DFT results

single Au atom adsorbed on TiN(111) with a complete F overlayer at the bulk-continuation N sites / r²SCAN+rVV10 (remark: an idealized termination) / nearest-neighbour distance to F at the saddle point for the most facile hop 2.58 angstrom / adatom z coordinate at the saddle point of the easiest hop, with the clean surface's topmost atom at z = 0 1.68 angstrom / net Bader charge at the saddle point of the lowest-energy hopping path -0.40 e / unsigned Hirshfeld spin moment of the adatom in the transition state for the easiest hop 0.00 μ_B